Computed values

r²SCAN+rVV10 run on bare 4H-SiC(11-20), surface C atom (bonded to 4 Si; 1.5 Å below the surface's top heavy atom; one of 8 alike) finished: minimum bond distance r_min(C–Si) = 1.85 angstrom, longest C-Si bond distance = 1.93 angstrom